crystal  space group  case  functional  remark  defect formation energy [eV]
OSn3Ti5  P6_3/mcm  neutral antisite tin on the titanium sublattice (SnTi) (8-fold site), 36-atom cell, from the pure elements  HSE06  doubtful: it includes the strain energy of another functional's geometry  2.8
FrRuF6  R-3m  neutral Cu interstitial, 24-atom cell, from the pure elements  r2SCAN  -  0.5